Simulation summary

Ga4Al4TeSe7 (P3m1), +1.5% biaxial strain in the (0001) plane, other dimensions held; r2SCAN+D3(BJ) (remark: doubtful); hole conductivity effective mass (directional harmonic mean): 0.325 m_0
In2AlSb3 (Cmcm); GGA-PBEsol (remark: doubtful: the cells may differ in a second way, such as a distortion that only some of them made, so their differences needn't come from the stated change); D(E) averaged from about 0.4 eV below to about 0.4 eV above EF: 0.427 states/eV per atom
Cd5Hg2STe6 (Cm), +2.4% biaxial strain in the (001) plane; r²SCAN; average volume per atom: 34.4 Å³ per atom
LaYSbBi (R3m); MS0; formation energy per atom: -1.19 eV atom⁻¹